Calculated properties

According to DFT (r2SCAN), Ti$_2$RhIr intermetallic [Cmcm, orthorhombic] has an electron occupation of the 3d subshell per titanium atom of 2.8, a mean energy of the filled titanium 3d states measured from the Fermi level of -2.87 eV, an electron occupation of the 4d subshell per rhodium atom of 8.3, a mean energy of the filled rhodium 4d states measured from the Fermi level of -3.49 eV, an electron occupation of the 5d subshell per iridium atom of 8.0 and a mean energy of the filled iridium 5d states measured from the Fermi level of -3.74 eV.

At the r²SCAN+U level, the lithium calcium copper chloride LiCaCu$_2$Cl$_6$ [P-1, triclinic] shows an electron occupation of the 3d subshell per copper atom of 9.6, a centre of gravity of the occupied Cu 3d states with respect to the top of the valence band of -2.40 eV, an electron occupation of the 3p subshell per chlorine atom of 5.7 and a centre of gravity of the occupied Cl 3p states with respect to the top of the valence band of -2.60 eV.

At the DFT (r2SCAN) level, La2MgCo2 [Immm] shows an electron occupation of the 5d subshell per lanthanum atom of 2.6, a mean energy of the filled lanthanum 5d states measured from the Fermi level of -1.76 eV, an electron occupation of the 4f subshell per lanthanum atom of 0.2, a mean energy of the filled lanthanum 4f states measured from the Fermi level of -1.22 eV, an electron occupation of the 3d subshell per cobalt atom of 7.9 and a mean energy of the filled cobalt 3d states measured from the Fermi level of -1.83 eV.

At the DFT (r2SCAN) level, EuCm$_3$(PO$_4$)$_4$ [Cm, monoclinic] shows a number of electrons in occupied 5f states per curium atom of 7.1, an occupied Cm 5f band center relative to the VBM of -0.51 eV, an electron occupation of the 3p subshell per phosphorus atom of 1.0, a centre of gravity of the occupied P 3p states with respect to the top of the valence band of -5.55 eV, an electron occupation of the 2p subshell per oxygen atom of 4.9 and a centre of gravity of the occupied O 2p states with respect to the top of the valence band of -3.13 eV.

At the DFT (r2SCAN) level, BaSrPdSi3 [Fmmm] shows an electron occupation of the 5p subshell per barium atom of 6.0, a mean energy of the filled barium 5p states measured from the Fermi level of -13.20 eV, an electron occupation of the 4d subshell per palladium atom of 9.4, a mean energy of the filled palladium 4d states measured from the Fermi level of -3.12 eV, an electron occupation of the 3p subshell per silicon atom of 3.3 and a mean energy of the filled silicon 3p states measured from the Fermi level of -2.53 eV.

At the DFT (r2SCAN) level, Y$_6$C$_2$NS$_3$ [C2/m, monoclinic] shows an electron occupation of the 3p subshell per sulfur atom of 4.7 and a mean energy of the filled sulfur 3p states measured from the Fermi level of -4.68 eV.

At the r²SCAN+rVV10 level, the scandium iodide ScI$_3$ [R-3, rhombohedral] shows an electron occupation of the 3d subshell per scandium atom of 1.6, an electron occupation of the 5p subshell per iodine atom of 5.3 and a centre of gravity of the occupied I 5p states with respect to the top of the valence band of -1.67 eV.

According to DFT (r2SCAN), PdAu$_5$Sn$_8$ intermetallic [I-4, tetragonal] has an electron occupation of the 4d subshell per palladium atom of 9.3, a mean energy of the filled palladium 4d states measured from the Fermi level of -3.21 eV, an electron occupation of the 5d subshell per gold atom of 9.6, a mean energy of the filled gold 5d states measured from the Fermi level of -4.85 eV, an electron occupation of the 5s subshell per tin atom of 1.7 and a mean energy of the filled tin 5s states measured from the Fermi level of -6.77 eV.

At the r²SCAN+rVV10 level, Cs3NaPt2(CN)8·3H2O [C2/c] shows an electron occupation of the 2p subshell per oxygen atom of 5.0, a centre of gravity of the occupied O 2p states with respect to the top of the valence band of -4.16 eV, an electron occupation of the 2p subshell per nitrogen atom of 3.6, a centre of gravity of the occupied N 2p states with respect to the top of the valence band of -3.13 eV, an electron occupation of the 1s subshell per hydrogen atom of 0.4 and a centre of gravity of the occupied H 1s states with respect to the top of the valence band of -7.49 eV.

At the DFT (r2SCAN) level, Ca8Ag2Sn [C2/m] shows an electron occupation of the 4d subshell per silver atom of 9.9, a mean energy of the filled silver 4d states measured from the Fermi level of -5.17 eV, an electron occupation of the 5s subshell per tin atom of 1.8, a mean energy of the filled tin 5s states measured from the Fermi level of -7.10 eV, an electron occupation of the 5p subshell per tin atom of 4.4 and a mean energy of the filled tin 5p states measured from the Fermi level of -1.76 eV.

At the DFT (r2SCAN) level, La2ZnGa [P4/mmm] shows an electron occupation of the 4s subshell per gallium atom of 1.2, a mean energy of the filled gallium 4s states measured from the Fermi level of -5.88 eV, an electron occupation of the 4p subshell per gallium atom of 2.0 and a mean energy of the filled gallium 4p states measured from the Fermi level of -1.38 eV.

According to DFT (r2SCAN), La$_4$Rh$_3$Ga$_{16}$ intermetallic [P4/mmm, tetragonal] has an electron occupation of the 5d subshell per lanthanum atom of 2.5, a mean energy of the filled lanthanum 5d states measured from the Fermi level of -2.63 eV, an electron occupation of the 4f subshell per lanthanum atom of 0.2, a mean energy of the filled lanthanum 4f states measured from the Fermi level of -1.53 eV, an electron occupation of the 4d subshell per rhodium atom of 8.3 and a mean energy of the filled rhodium 4d states measured from the Fermi level of -2.75 eV.